DFT results

[r2SCAN meta-GGA] Ga2Al2PBi3 [R3m]: crystal density = 6.074 g/cm³, mean NN distance = 2.603 Å, unit-cell edge length a = 4.349 Å, c lattice constant = 42.63 Å, average Bi-site bond length (4 nearest neighbors) = 2.712 Å